Simulation summary

| compound | space group | system | method | remark | result |
|---|---|---|---|---|---|
| BaTaN2 | No. 129 | - | r2SCAN+rVV10 | - | surface energy of the lowest termination of the easiest face 0.38 J/m²; work function of the lowest termination of the easiest face 3.15 eV |
| In2GaAlAs4 | No. 160 | - | the study of doping limits (r2SCAN+rVV10, against HSE06's band edges) | - | p-type doping limit above the valence-band top -0.55 eV; n-type doping limit below the conduction-band bottom -0.70 eV |
| KAgSe | No. 194 | - | r²SCAN | - | net moment 0.00 μB/atom |
| Ba3V6O17(O2) | No. 1 | - | r²SCAN | - | energy of formation -2.71 eV/atom |
| ZrWTeO8 | C2 | - | HSE06 | - | calculated least direct gap 4.52 eV; calculated band gap with spin-orbit coupling 4.34 eV |
| Ni4B3(2 0 1) slab | No. 62 | no spin | PBEsol | - | surface energy 2.67 J/m2 |
| NaBa4SiS4 | No. 82 | - | r2SCANh | - | calculated band gap 2.01 eV |
| Cd7Zn24GaPTe31 | R3m | - | HSEsol | - | calculated band gap 1.89 eV |
| Sc2Ti5Al13 | No. 123 | - | r²SCAN | - | energy of formation -0.38 eV/atom |
| CsBa3Sc12Ge4N9 | P4/nmm | - | r²SCAN | the magnetic order is undecided | largest atomic moment 0.06 μB; magnetisation 0.01 T; size of the spin polarisation at Fermi level 29 % |
| CdBe4Te5 | Imm2 | - | r2SCAN+rVV10 | - | calculated least direct gap 1.93 eV |
| W3TeSe5 | No. 36 | - | r2SCAN+rVV10 | - | density 9.16 g/cm³; energy above competing phases 15 meV/atom; cohesive energy 5.07 eV/atom |